Calculated properties

With PBEsol, we obtain for TaNS [P4/nmm, tetragonal] a volume of 12.6 Å³/atom.
Calculations on MgCd4Se3Te2 [R3m, rhombohedral] with WC yield a computed lowest direct band-gap energy E_dir of 0.404 eV.
With r2SCAN+D3(BJ)-ATM, we obtain for hafnium zirconium oxide (HfZr3O8) [P1, triclinic] a hole effective mass (harmonic mean over directions) of 1.925 m_e and a mixing energy relative to ZrO2 and HfO2 in the Pca21 structure of 0.097 meV/atom.
Calculations on NaLiTaNbO6 [R3, rhombohedral] with MACE-MPA-0 (machine-learned potential) yield a compression modulus of 91 GPa.
With optB88-vdW, we obtain for an As_{Te} center (site 2 of 6) in HfZrSeTe3 [P3m1, trigonal] (substituted fraction x = 1/18) a density of electronic states g(E) within roughly 0.4 eV on either side of the Fermi level of 0.279 states/eV per atom.
With PBEsol, we obtain for gallium aluminum phosphide (GaAlP2) [Pm, monoclinic] a cell parameter a of 6.677 Å, a unit cell dimension b of 3.860 Å and a unit-cell edge length c of 9.445 Å.
Calculations on a matlockite-type BaFCl(100) slab (t_film = 11.1 Å) with PET-OMAD-S (machine-learned potential) yield a surface energy γ of 0.45 J m⁻².
Calculations on SnSiO4 [P-42_1m, tetragonal] with r2SCAN yield a computed energy gap of 2.40 eV.
Calculations on a neutral Vac_{Sn} center in cobalt distannide (CoSn2) [I4/mcm, tetragonal] (tin-rich, 24 atoms/cell) with PBEsol yield an energy of formation of 1.56 eV.
Calculations on the (010) surface of orthorhombic PtSi [Pnma] (7.3 Å film) with PBE yield an E_vac − EF of 4.87 eV. In experiments on PtSi (Pnma), the work function is 4.97 eV.
Calculations on carbon (C) [R-3m, rhombohedral] with rev-vdW-DF2 yield a cell parameter a of 2.465 Å, a unit-cell edge length c of 20.38 Å, a mass per unit volume of 2.232 g cm⁻³, a mean nearest-neighbour distance of 1.423 Å and a mean spacing of neighbouring layers of 3.396 Å. In the lab, C (phase not stated) shows a density of 2.25 g/cm³ (black form).
Calculations on a Sb_{Se} center in a sheet of Sn2PtS4Se2 (substituted fraction x = 1/6) with r2SCAN (remark: doubtful) yield a total spin magnetic moment of the cell of 1 μ_B.
Calculations on palladium nickel germanide (PdNiGe2) [Pmc2_1, orthorhombic] with PET-OMat-S (machine-learned potential) yield a volume of 15.1 Å³/atom.
Calculations on the (110) surface of zinc-blende GaAs [F-43m] (12.1 Å film) with PBE+D3(BJ) yield an E_vac − E_CBM of 4.00 eV. In experiments on the (110) surface of GaAs (F-43m), the electron affinity is 4.07 eV (single crystal, (110) face, photoelectric threshold minus gap).
Calculations on a two-dimensional crystal of Mo2TeS3 [Cm, monoclinic] (number of layers: 1) with PBE0@PBE yield a computed lowest direct band-gap energy E_dir of 2.674 eV.
With PET-OMAD-S (machine-learned potential), we obtain for Hf3CN2 [P6_322, hexagonal] an E_f of -1.56 eV per atom.